First-principles data

When a RuTe₂(110)/Ca₃PN(110) stack is calculated with r²SCAN+rVV10 with HSE06 band edges, the ΔE_v (RuTe₂ relative to Ca₃PN) is -0.91 eV and the ΔE_c (RuTe₂ relative to Ca₃PN) is -1.83 eV.
When Ti₂InN(0001) on ScS(100) is calculated with r²SCAN+rVV10, the interfacial work of separation is 2.47 J/m^2, the shortest interatomic distance across the interface is 2.52 Å and the Φ(Ti₂InN) − Φ(ScS) is 2.13 eV.